First-principles data

Task: estimate the r2SCAN result for CuAu5 [C2/m].
Answer: shortest Cu–Au bond length 2.76 Å and dNN(Au–Au) 2.79 Å

Task: estimate the r2SCAN result for ScNiSb2 [P4/nmm, tetragonal].
Answer: shortest Ni–Sb bond length 2.51 Å, dNN(Sb–Sb) 3.01 Å and shortest Sc–Ni bond length 3.02 Å